Computed values

Ta2O5 in C2/m, monoclinic (-0.75% biaxial strain in the (010) plane) was studied in DFT-HSE06, where its electron effective mass equals 0.70 electron masses.

Within PET-OMAD-S (machine-learned potential), D0a NbPt3 (+1% biaxial strain in the (001) plane, other dimensions held) is found to have an energy relative to the unstrained cell of 5.391 meV/atom and a mean in-plane stress, positive in tension of 5.478 GPa.

Hf2Ge in I4/mcm (-1.5% uniaxial strain along [110]) was studied in DFT-r2SCAN, where its mean transverse strain equals 0.366 %.

Within DFT (LDA), CoPt6In in P4/mmm, tetragonal (remark: not the ground state) is found to have a volume of 15 Å³ per atom.

Within DFT-r2SCAN, ZrTaW2C4 in C2/m, monoclinic is found to have a volume of 11 Å³ per atom.

La4O3 in I4/mmm (+1% biaxial strain in the (001) plane) was studied in DFT-r2SCAN, where its strain normal to the (001) plane equals -1.008 %.

α-KrF2 (at 4 GPa) was studied in SevenNet-l3i5+D3(BJ) (machine-learned potential), where its lowest optical phonon at the zone centre (negative if imaginary) equals 149.9 cm⁻¹.

Cs2SnCl6 in I4/mmm, tetragonal (started as P21/c) was studied in vdW-DF-cx (remark: doubtful: it includes the strain energy of another functional's geometry), where its formation energy equals -1.7 eV per atom.

Within PET-OMat-S (machine-learned potential), KAuH3 in I4/mmm, tetragonal (remark: without LO-TO splitting) is found to have a highest zone-center phonon of 1846 cm⁻¹.

Within DFT (LDA), HfGeO4 in Cmmm is found to have a calculated smallest direct gap of 1.574 eV.

PtS in P42/m, tetragonal (+1.5% shear strain between [100] and [001]) was studied in GFN1-xTB (tight binding) (remark: doubtful), where its hole mass (harmonic mean over directions) equals 0.746 m_e.

Within PET-OMat-S (machine-learned potential), SrAg2SnS3Se in P1, triclinic (-1.5% uniaxial strain along [010]) is found to have a volume of 26 Å³ per atom.

Within DFT-PBEsol, YNi4GaAl2 in R-3m, rhombohedral is found to have a formation energy of -0.5 eV per atom.

CaCu2Al in R-3m, rhombohedral was studied in r2SCAN+D4, where its volume equals 19 Å³ per atom.

RbMgCuTe2 in I-4m2, tetragonal was studied in PET-MAD-S 1.6 (machine-learned potential), where its volume equals 30 Å³ per atom.

WIrO4 in Cmmm, orthorhombic (+1% biaxial strain in the (100) plane) was studied in DFT-PBEsol, where its density of states within about 0.2 eV of the Fermi level equals 0.284 states/eV per atom, its energy relative to the unstrained cell equals 3.916 meV/atom and its mean in-plane stress, positive in tension equals 5.922 GPa.